At the RPBE on rescaled r2SCAN geometries level, (100) cleavage with W replacing Ti atoms at the fracture plane in titanium nitride TiN [Fm-3m, #225] (W coverage 2.79 nm⁻², i.e. 1 per 4 surface primitive cells, neutral supercell, 2.12 Å interplanar spacing at the cut, both fracture faces terminated by Ti and N) (remark: not checked against measurements) shows a change in the relaxed work of separation per W atom (its segregation energy from the crystal to the new surface, negative if it embrittles) of -0.17 eV, a relative change in the relaxed work of separation (from the pure crystal's) of -3.6 % and a relaxed work of separation (both faces together) of 1.97 J/m².